DFT results

HSE06 + SOC run on YMgInS4 in Imma finished: electrical conductivity per relaxation time σ/τ of the undoped material at 900 K = 0.00017 ×10¹⁸ per Ω m s
r²SCAN + SOC run on Nb-Ni-Ru-Sn compound Nb₂NiRuSn₂ in I4̄2d (remark: The undoped crystal's own electrons and holes change the coefficient by 10 μV/K or more up to 10¹⁹ per cm³ at 600 K and up to 10²⁰ at 900 K, and the second set's often at heavier doping and lower temperature too. Those values, of which some even have their sign reversed, hang on the gap, and on giving electrons and holes the same relaxation time. HSE06 gives these bands a gap of 0.58 eV) finished: undoped conductivity σ along lattice vector a divided by scattering time τ at 300 K = 0.0018 ×10¹⁸ per Ω m s, undoped conductivity σ along lattice vector a divided by scattering time τ at 600 K = 0.16 ×10¹⁸ per Ω m s, undoped conductivity σ along lattice vector a divided by scattering time τ at 900 K = 1.0 ×10¹⁸ per Ω m s, ratio of c-axis electrical conductivity to relaxation time at 300 K without doping = 0.00095 ×10¹⁸ per Ω m s, ratio of c-axis electrical conductivity to relaxation time at 600 K without doping = 0.085 ×10¹⁸ per Ω m s, ratio of c-axis electrical conductivity to relaxation time at 900 K without doping = 0.53 ×10¹⁸ per Ω m s